CuAgBr2Cl2 (C2) by LDA (remark: not the ground state; doubtful) → ΔE_mix vs. P2/m AgBrCl and P2/m CuBrCl 1.468 meV per atom